First-principles data

With DFT-r2SCAN, we obtain for Zr<sub>26</sub>FeP<sub>27</sub> [Fm-3m] a bulk modulus of 139 GPa. Calculations on CsCl-type MgRh [Pm-3m] with DFT-r2SCAN yield an energy of formation of -0.5 eV per atom. When Ba3Mn2O8 (R-3m) is measured, the density is 5.25 g/cm³. Calculations on barium manganate(V) [R-3m] with DFT-HSE06 yield a computed least direct gap of 3.74 eV, a density of 5.32 g/cm³ and an energy above competing phases of 4 meV/atom. Calculations on the (100) surface of Mn<sub>3</sub>Co<sub>4</sub>Ge [I4/mmm] with RPBE yield a work function of 4.4 eV. With r²SCAN+U, we obtain for RaFe<sub>2</sub>(PO<sub>4</sub>)<sub>2</sub> [P2<sub>1</sub>/c] a largest atomic moment of 3.42 μB, a magnetisation of 0.00 T and a lead of parallel spins over the best other order of -3 meV per magnetic atom. Calculations on the (001) surface of Tl<sub>3</sub>Mo<sub>15</sub>Se<sub>19</sub> [P2<sub>1</sub>/m] with PET-MAD yield an adsorption energy of whole H2 by a learned potential, which relaxed the structures of -0.21 eV. Calculations on the (100) surface of sodium silicide [C2/c] with DFT-r2SCAN yield an ionization potential of 3.3 eV. With r²SCAN+rVV10, we obtain for CsZr2Cl9 [P2/c] a density of 3.07 g/cm³, an energy above competing phases of -2 meV/atom and a cohesive energy of 4.30 eV/atom. Calculations on the (111) surface of Pd13Si2 [P-1] with DFT-r2SCAN yield a work function of 4.8 eV. Calculations on KZnSb [P6<sub>3</sub>/mmc] with DFT-HSE06 yield a computed band gap of 1.4 eV. Calculations on a neutral copper vacancy (VCu) in CuInSiTe<sub>4</sub> [I-4] with r²SCAN+rVV10 yield a change of the net moment by a vacancy of 0.00 μB. With HSE06 with spin-orbit coupling where it matters, averaged at 300 K, over all directions, we obtain for SrLuCuS3 [Cmcm] a mean hole mass in HSE06 of 0.95 mₑ.